Fe at an interstitial site in α-Al₂O₃ (R-3c) (charge +1, 3 unpaired electrons, no free-carrier scattering, 1e20 defects/cm³, averaged over directions) was studied in r2SCAN + T-matrix and Boltzmann transport (remark: this method missed its lab check on dopants that give free carriers; the defect's scattering is probably a little low; leaves out scattering by the defect's spin or reorientation), where its lattice thermal conductivity at 300 K with defect scattering from force-constant changes only (defect mass neglected) equals 29.3 W/m-K.
An O atom (bonded to Ru, and to Si of the surface; one of 2 alike) of intact adsorbed RuO4 on Si₀.₅Ge₀.₅(100) with every Si–Ge dimer saturated by OH (on Si) and H (on Ge), adjacent dimers in a row oppositely oriented (coverage 0.82 per nm²) was studied in r2SCAN on r2SCAN+rVV10 geometries (remark: one random arrangement of the alloy; at best metastable, as a reacted form is lower; a bond of the surface opens; less sure, as electrons probably drifted into a level that the hole pulls down), where its q_Bader(O) with the core hole (hole charge included) equals -0.76 e and its increase in the adsorbate's Bader electron population with the core hole (an overestimate of the charge transfer) equals 0.38.
A Ga atom (with a share of the trapped electrons; neighbours O at 1.88, 1.88 and 1.93 Å; nearest metal Ga at 2.78 Å; 1.5 Å from the defect) at an O vacancy (charge 0; the missing O was bonded to 2 In and 2 Ga; nearest metals Ga at 1.5 Å, In at 1.8 Å, In at 2.2 Å, Ga at 2.5 Å and Ga at 3.7 Å) in amorphous indium gallium oxide with an atomic In:Ga ratio of 1:2 was studied in HSE06 on r2SCAN geometries (remark: such values missed their lab check; a learned potential made the glass), where its ⁷¹Ga quadrupolar coupling constant C_Q equals 23.5 MHz and its quadrupolar asymmetry parameter ηQ equals 0.39.
Within RPBE, bcc Mo bicrystal containing interstitial N at an asymmetric Σ75 boundary, (3 -4 0)∥(2 -11 10), misoriented by 52.2° (site ranked 104 of 147 from the most stable by a learned potential, 0.67 solute atoms per nm²) (remark: not checked against measurements) is found to have a solute energy relative to that at its most favourable site in bulk Mo (negative values indicate a segregation tendency) of -0.61 eV.
An In atom (neighbours O at 2.06, 2.12, 2.19, 2.20 and 2.20 Å; nearest metal In at 3.24 Å) in In₂O₃ (amorphous) (defect-free, quenched sample 6) was studied in r2SCAN (remark: not checked against measurements; a learned potential made the glass), where its In 1s XPS binding energy shift (initial-state approximation) referenced to the mean of all In sites in the defect-free film equals 0.19 eV.
A Fe substitutional on Ti in rhombohedral TiBaO₃ (R3m) was studied in DD-RSH-CAM (remark: less sure for a partly filled d or f shell; the carriers may be the host's own; a charge may not be stable; this method missed its lab check), where its (4+/+) defect level above the top of the valence band equals 0.97 eV and its (4+/+) defect level below the bottom of the conduction band equals 4.22 eV.
Within TASK on r2SCAN geometries, Si₃Ge in the P-4m2 structure with 0.521% substitution of Si by In (1.9×10²⁰ cm⁻³) (ordered alloy, periodic array of neutral dopants, site beside 2 Si and 2 Ge, at the undoped r2SCAN lattice, site symmetry mm2, no spin-orbit coupling) (remark: the same calculation in HSE06 missed its lab check; another form is close in energy, and other methods may prefer it) is found to have a calculated bandgap shift upon doping, measured between the host-like band edges of -0.064 eV.
Within optB88-vdW//rev-vdW-DF2, the elementary step CH₃CH(CH₃)OH* → CH₃CH(CH₂)OH* + H* on O-covered Ru(0001) with 9.8 preadsorbed O atoms per nm² (1.02 nm² cell) (remark: the same calculation in rev-vdW-DF2 missed its lab check on clean surfaces' barriers; the barrier may be too high, as the path starts above the reactants' lowest state; any barrier to entering the layer is left out) is found to have a TS energy vs. gas-phase reactant of -0.23 eV.
A Zn atom (bonded to 4 O; 3.17 Å from the defect) at an O vacancy (charge +2; the missing O was bonded to 1 Ga and 2 Zn; nearest metals Ga at 1.8 Å, Zn at 2.1 Å, Zn at 2.5 Å, Zn at 3.2 Å and Zn at 3.6 Å) in amorphous gallium zinc oxide with an atomic Ga:Zn ratio of 1:5 was studied in r2SCAN (remark: not checked against measurements; a learned potential made the glass; without the cell's charged background, about 0.2 eV higher per unit of positive charge; with the core hole its sign may differ), where its Zn 1s XPS binding energy shift (initial-state approximation) referenced to the mean of all Zn sites in the defect-free film equals -0.39 eV and its initial-state zinc 1s core-electron binding energy minus that of the same atom without the defect equals 0.17 eV.
A Hf substitutional on Al complexed with a Ge substitutional on Al in wurtzite AlN (P6₃mc) (charge +1, spin 1/2, about C1 symmetry, nucleus: Al with 4 N at 1.87 to 1.90 Å, 3.15 Å from the atom with the most spin) was studied in PBEsol on HSE06 geometries (remark: this charge is never the stable one), where its ²⁷Al quadrupolar coupling constant equals -2.76 MHz and its net spin within the atom's Voronoi cell equals 0.011 electrons.
Within BEEF-vdW on rescaled rev-vdW-DF2 geometries, N migration toward the Al/Ir-terminated (110) face of IrAl from just beneath it (the most weakly bound atom of an adsorbed layer of 5.9 N atoms/nm² (3 per cell), with the others left on the surface, from its most stable site 2.15 to 4.3 Å deep to that up to 2.15 Å deep) (remark: not checked against measurements; the layer reconstructs the surface, and other reconstructions may be lower; a whole plane shifted sideways, so it may depend on the slab's size) is found to have an overall barrier height excluding zero-point energy of 0.93 eV.
Within PBEsol, diffusion of the pair of substitutional S and a vacancy on Si sites along the (112)[1-10] symmetric tilt grain boundary in C11b WSi2 (remark: not checked against measurements) is found to have a segregation energy relative to the same defect in bulk WSi₂ (negative = favourable) of -2.39 eV.
Within RPBE//rev-vdW-DF2, SiH₄ on Si-terminated NiSi₂(111) with 7.8 Cl atoms per nm² preadsorbed (1.15 nm² cell) (remark: the same calculation in rev-vdW-DF2 missed its lab check on clean surfaces) is found to have an adsorption energy E_ads (negative = bound) of 0.06 eV and an adsorption energy relative to that on the clean surface (positive = destabilized) of -0.04 eV.
the reaction Ir(EtCp)(chd)* → Ir(EtCp)* + chd* on Ir(111) precovered with 3.7 NH per nm² (1.61 nm² cell, chd: 1,3-cyclohexadiene) was studied in RPBE//rev-vdW-DF2 (remark: the layer has a lower arrangement that the search missed; the search may have missed a lower arrangement of the layer; the clean surface's value is doubtful; DFT didn't follow the whole path; it binds differently on the clean surface), where its ΔΔE_TS (covered − clean, each vs. gas phase) equals 0.57 eV.
Within PBE0-D3(BJ)//ωB97X-D3(BJ), the gas-phase RhF₆···Zn(C₂H₅)₂ adduct formed prior to ligand exchange to Rh(C₂H₅)F₅ and Zn(C₂H₅)F (quartet) (remark: not checked against measurements) is found to have a H(298 K) − ΣH(free reactants, 298 K) of -357.3 kJ/mol.
gaseous Pt(OH)2F4 was studied in PBE0-D3(BJ)//ωB97X-D3(BJ) (remark: the singlet is spin-contaminated, so the true gap may be twice this; strong spin-orbit coupling is left out), where its singlet–triplet gap (ES − ET) equals 9.0 kJ/mol.